First-principles data

r²SCAN run on tetragonal MgBe10C4N2 (space group P-4m2), neutral point defect V_N finished: vacancy-induced change in total magnetic moment = 1 Bohr magnetons